1. Ga2TeS [P4/mmm]: MACE-MPA-0 (machine-learned potential) V/N 22.9 Å^3/atom
2. NaCdF3 [R3c], -1% uniaxial strain along [11-20]: HSE mean lateral strain ε_lat 0.391 %
3. CoTi [Pm-3m], (110) biaxial strain, ε = -1%: r²SCAN net magnetization 0.45 Bohr magnetons per atom
4. PuIn2 [Cmmm]: optB86b-vdW (remark: not the ground state; doubtful: it includes the strain energy of another functional's geometry) ΔHf -0.26 eV atom⁻¹